Calculated properties

formula & system & method & average B–N bond length [Å] & minimum intermolecular B–H distance [Å] & closest intermolecular H···H contact [Å] & minimum intermolecular N–B distance [Å] \\
\hline
solid C3H12BN (SMILES [BH3-][NH2+]CCC) & molecular solid, P21/c, 4 f.u. per primitive cell & rev-vdW-DF2 & 1.598 & 2.42 & 1.80 & 3.35 \\